Computed values

tetragonal CaRu2P2 (I4/mmm, no. 139) by a calculation of the electrons' pair interaction (RPA screening on LDA's bands) -> Coulomb parameter μ 0.15
BaNi2P2 (I4/mmm) by a calculation of the electrons' pair interaction (RPA screening on LDA's bands) -> Coulomb parameter μ 0.34
rhombohedral Sc2Zr2MoTc7 (R3m, no. 160) by a calculation of the electrons' pair interaction (RPA screening on LDA's bands) -> Coulomb parameter μ 0.33